First-principles data

Formula & Symmetry & Method & Calculated lowest direct bandgap [eV] \\
\hline
monoclinic KCuCoF$_{7}$ & Pc & r2SCAN+U & 1.14 \\
Rb2TlLuBr6 & Fm-3m & hybrid DFT (HSE06) & 4.40 \\
monoclinic Sc$_{2}$ClF$_{5}$ & P2/m & hybrid DFT (HSE06) & 6.10 \\
monoclinic PI$_{3}$·H$_{2}$O & Cm & r2SCAN+D4 & 2.49 \\